| Formula | Space group | Theory | Direction-averaged CLTE at 300 K (full QHA with r2SCAN) [ppm/°C] | Fraction of the positive contribution to thermal expansion canceled by modes with negative Grüneisen parameters at 300 K (r2SCAN) [%] |
|---|---|---|---|---|
| SmNbO4 | C2/c | DFT-r2SCAN | 13.3 | 0.0 |
| CuNi₇P₁₆ | #2 | DFT-r2SCAN | 4.4 | 11 |